Task: estimate the PBEsol result for the band of the rock of SiH2 bonded to Ge and Si (mixed with the rock of SiH3 bonded to Si; one mode per cell) at the reacting site after the step Si2H6(g) → Si2H5* + H* (at two bonded surface atoms (bare Ge and bare Ge)) on Si(110) with adsorbed H covering the rest of the surface (1.3 nm² cell) (remark: not checked against measurements; the product may have lower forms; less sure, as it couples to atoms that were held).
Answer: integrated IR absorption intensity per cell, polarised along the surface normal 0.4 km/mol

Task: estimate the rev-vdW-DF2 result for the band of the O-H stretch of weakly hydrogen-bonded OH bonded to Si (one mode per cell) at the reacting site after the step O-MoCl4* + H2O → O-MoCl3(OH)* + HCl (earlier: MoCl5 binds at O-H and loses Cl as HCl) on hydroxylated α-cristobalite SiO$_{2}$(101) (single silanols, 4.9 OH/nm²) (1.6 nm² cell) (remark: not checked against measurements; the product may have lower forms).
Answer: integrated IR absorption intensity per cell, polarised along the surface normal 84 km/mol

Task: estimate the r2SCAN+rVV10 result for the band of the bend of NH bonded to two Si (one mode per cell) at the reacting site before the step N-MoF5* + N2H4 → N-MoF4(NHNH2)* + HF (earlier: MoF6 binds at N-H and loses F as HF; one surface proton had also moved) on β-Si$_{3}$N$_{4}$(0001) surface terminated with 6.0 NH$_{2}$ and 6.0 NH per nm² (1.5 nm² cell) (remark: not checked against measurements).
Answer: integrated IR absorption intensity per cell, polarised along the surface normal 4.6 km/mol